{"formula": "bare monoclinic HfO2(001)", "case": "Xe atom (bonded to Hf of the surface) of reacted XeF2 (split into Xe (on Hf) and 2 × F (on Hf)), coverage 0.95 per nm²", "xc": "HSE06 ΔSCF on r2SCAN+rVV10 geometries", "remark": "not checked against measurements; the surface is metastable, as it has a lower form; other products may be lower", "Xe 3d5/2 chemical shift referenced to the xenon atom bonded to 2 F in the free XeF₂ molecule [eV]": -4.17}